According to r2SCAN, RhPdP (Pnma) has a bulk modulus B0 of 189 GPa.
At the r²SCAN+U level, Ce3O4Br (Cmcm) shows a mean atomic volume of 20.2 Å^3/atom.
At the r²SCAN+rVV10 level, Tl₃AgU₂Te₆ (thallium silver uranium telluride) (C2/m, #12) shows a U–Te nearest-neighbor distance of 3.05 angstrom, an Ag–Te nearest-neighbor distance of 3.06 angstrom and a Tl–Te nearest-neighbor distance of 3.39 angstrom.
According to r2SCAN, the Mg-Pt-Cu compound Mg₂PtCu (Fm3̄m, #225) has an avg. Bader vol. (Mg) of 5.4 Å^3, an avg. Bader vol. (Pt) of 31.6 Å^3 and an avg. Bader vol. (Cu) of 18.9 Å^3.
According to r2SCAN, Sc₃AlO (scandium aluminum oxide) (Cmmm, #65) has a zz component of the Al electric-field-gradient tensor in its principal axis system of 1.37 ×10²¹ V/m², a ηQ(Al) of 0.10, an absolute value of eQV_zz/h at the aluminum nucleus of 4.86 MHz, a highest-frequency Al NQR line of 1.46 MHz, a zz component of the O electric-field-gradient tensor in its principal axis system of -2.04 ×10²¹ V/m² and a ηQ(O) of 0.18.
According to HSE06, C₅H₅CuN₆O (P2₁/c, #14) has a theoretical smallest direct gap of 1.35 eV and a theoretical E_gap with SO coupling of 1.25 eV.
According to r²SCAN+rVV10, CuInZrTe₂Se (Cmcm, #63) has a density of states at the Fermi energy including spin-orbit interaction of 0.013 per eV per atom.
According to r2SCAN, Na₆ZnF₈ (sodium zinc fluoride) (Fm3̄m, #225) has a formation energy from the elements of -2.89 eV atom⁻¹.
According to r²SCAN shifted to the HSE06 gap+SOC, Cs₂AgAsI₆ (Fm3̄m, #225) has a coefficient of direct absorption for 589 nm light of 26 per μm and a theoretical maximum power conversion efficiency of a 0.5 μm thick solar cell from direct absorption of 10.2 %.
At the r²SCAN+U level, CuCo(SO₄)₂ (P2₁/c, #14) shows a B/G ratio of 1.78, a speed of longitudinal sound waves of 5.63 km s⁻¹, a sound velocity vT (shear mode) of 3.19 km s⁻¹, an average sound velocity of 3.55 km s⁻¹, a characteristic Debye temperature Θ of 468 K and a minimal lattice thermal conductivity (k_min) of 1.3 W m-1 K-1.
At the r2SCAN level, NbPN₃ (Amm2, #38) shows a L* of 59, an a* value of -3, a color parameter b* of 12 and a C*ab of 12.
At the r2SCAN level, the Sr-Ca-Pd compound SrCa₂Pd₂ (P4/mbm, #127) shows a stiffness coefficient c11 of 65.0 GPa, a stiffness coefficient c12 of 31.5 GPa, a stiffness coefficient c13 of 30.4 GPa, a stiffness coefficient c33 of 54.6 GPa, a stiffness coefficient c44 of 23.0 GPa and a stiffness coefficient c66 of 22.1 GPa.
At the r2SCAN level, NaBa₄CuO₄(CO₃)₂ (I4̄2m, #121) shows a mean Bader effective charge QB of Na of 0.87 e, a mean Bader effective charge QB of Ba of 1.60 e, a mean Bader effective charge QB of Cu of 1.16 e, a mean Bader effective charge QB of C of 2.34 e and a mean Bader effective charge QB of O of -1.31 e.
According to r2SCAN, Bi2CmO4Cl (P4/mmm) has a mean atomic volume of 17.4 Å^3/atom.
At the r2SCAN level, Y5Ge3S (P63/mcm) shows a maximum ρλ over the transport axes of 53.2 ×10⁻¹⁶ Ω m² and a current spin polarization of 52 %.
At the r2SCAN level, the W-Fe-Co compound W₂Fe₃Co (P6₃/mmc, #194) shows a bulk modulus B0 of 234 GPa.